Crystal & Space group & Theory & Shear modulus [GPa] & Young's modulus [GPa] & Poisson ratio & Density [g/cm³] & Hydrostatic bulk modulus [GPa] & Universal anisotropy index \\
\hline
tetragonal Ga$_2$InAg$_9$ & P4/mmm & r²SCAN & 20.2 & 56.7 & 0.40 & 9.73 & 94.8 & 4.8 \\
monoclinic Zn$_2$Pt$_5$Pd$_5$ & C2/m & r²SCAN & 59.1 & 162 & 0.37 & 15.3 & 210 & 0.91 \\